At the PBE+D3(BJ) level, Al<sub>4</sub>As<sub>3</sub>Sb (#160) (biaxially strained by -2% in the (0001) plane) shows an E<sub>strain</sub> of 9.263 meV atom⁻¹ and an average in-plane stress (σ<sub>xx</sub> + σ<sub>yy</sub>)/2 (tensile > 0) of -3.130 GPa.